- TiLi2O3 (C2/c, monoclinic), neutral O-site vacancy (site 1 of 2), simulation box of 36 atoms: DFT-PBEsol (remark: doubtful: the cell isn't fully relaxed) net μ_spin per cell 1.57 μ_B, largest local spin magnetic moment μ_spin 0.283 μ_B
- SnSi5C6 (P-4m2, tetragonal), neutral C-site vacancy (site 2 of 3), simulation box of 48 atoms: DFT (LDA) (remark: doubtful) net μ_spin per cell 0.004 μ_B
- CeS2 (P4/nmm, tetragonal), I-on-S substitution (8-fold site), on 1 of 16 sublattice sites: DFT-PBEsol (remark: doubtful: the cells may be in different spin or electronic states, so their differences needn't come from the stated change) net μ_spin per cell 2.211 μ_B
- ZnFeLa2O6 (R-3, rhombohedral), Sr-on-La substitution, on 1 of 8 sublattice sites: DFT-r2SCAN net μ_spin per cell 15 μ_B, largest local spin magnetic moment μ_spin 3.288 μ_B
- MoWSe2Te2 (P-3m1, trigonal), vanadium-on-W substitution, on 1 of 6 sublattice sites: DFT (LDA) (remark: doubtful) net μ_spin per cell 0.015 μ_B, largest local spin magnetic moment μ_spin 0.008 μ_B
- VCr3MgS8 (R3m, rhombohedral), Pb-on-Cr substitution, on 1 of 6 sublattice sites: TM (remark: doubtful: the moment doesn't fit the electron count, so bands are partly filled on this k-mesh) net μ_spin per cell 15.78 μ_B, largest local spin magnetic moment μ_spin 2.847 μ_B
- thortveitite-type Sc2Si2O7, Cr-on-Sc substitution, on 1 of 8 sublattice sites: DFT-r2SCAN (remark: doubtful: the cell isn't fully relaxed) net μ_spin per cell 3 μ_B, largest local spin magnetic moment μ_spin 2.604 μ_B
- Nb5CrCN5 (Pm), Hf substituting for Nb (site 2 of 5), 1 in 10: DFT-HSE06 (remark: not the ground state; doubtful) net μ_spin per cell 5.884 μ_B
- MnNa2SiSe4 (P-4, tetragonal), neutral Mn-on-Na antisite defect (site 1 of 3), simulation box of 32 atoms: r²SCAN+rVV10 (remark: doubtful: the moment doesn't fit the electron count, so bands are partly filled on this k-mesh) net μ_spin per cell 4.3 μ_B, largest local spin magnetic moment μ_spin 4.380 μ_B
- PrBa2SbO6 (R-3, rhombohedral), neutral Ba-on-Pr antisite defect, simulation box of 40 atoms: DFT-r2SCAN net μ_spin per cell 5 μ_B, largest local spin magnetic moment μ_spin 1.595 μ_B
- Cs2PdS2 (Immm), P substituting for S, 1 in 14: r²SCAN+D3(BJ)-ATM net μ_spin per cell 1 μ_B, largest local spin magnetic moment μ_spin 0.329 μ_B
- rhombohedral BaTiO3 (R3m), Cr substituting for Ti, 25% Cr: DFT-PBEsol net μ_spin per cell 2 μ_B, largest local spin magnetic moment μ_spin 1.544 μ_B